DFT results

## Ge4Se3S [No. 2], Ge-site Rh (Rh_{Ge}), an ordered alloy, on the 2i site with 1 S + 2 Se neighbours at a mean 2.53 Å
DD-RSH-CAM results
nearest-neighbour Rh–S distance, charge state +1: 2.39 Å
Rh off-site displacement, q = +1: 0.92 Å
nearest-neighbour Rh–S distance, charge state 0: 2.47 Å
Rh off-site displacement, q = 0: 0.87 Å
nearest-neighbour Rh–Se distance, charge state -1: 2.59 Å
Rh off-site displacement, q = -1: 0.89 Å